Calculated properties

* Mn<sub>4</sub>Ti<sub>5</sub>Zr in #123: r2SCAN resistivity times mean free path along worst axis 27.4 ×10⁻¹⁶ Ω m², spin polarisation of current -20 %
* CuKP<sub>2</sub>O<sub>6</sub> in #15: r2SCAN volume 14 Å³ per atom
* K<sub>2</sub>La<sub>2</sub>O<sub>7</sub>B<sub>2</sub> in #14: r2SCAN elastic constant (C44) 35.8 GPa, elastic constant (C55) 35.7 GPa, elastic constant (C66) 38.6 GPa, elastic constant (C15) -2.8 GPa, elastic constant (C25) 4.3 GPa, elastic constant (C35) 0.9 GPa
* monoclinic MgPd2ZnGa in P21/m, monoclinic: r2SCAN interband ε2 (3 eV) 11, interband ε2 (5 eV) 7.2
* Cs<sub>2</sub>TeO<sub>3</sub> in #150: r²SCAN+rVV10 distance to the next valence band 0.00 eV
* ScRhSb2 in P-3m1: r2SCAN states at the Fermi level per eV per atom of its element (Sc 3d) 0.57, states at the Fermi level per eV per atom of its element (Rh 4d) 0.46, states at the Fermi level per eV per atom of its element (Sb 5s) 0.045, states at the Fermi level per eV per atom of its element (Sb 5p) 0.18
* PtNiBa<sub>2</sub>N in #123: r2SCAN states at Fermi level with spin-orbit coupling 0.32 per eV per atom
* MoRh in P4/mmm: r2SCAN volume 14 Å³ per atom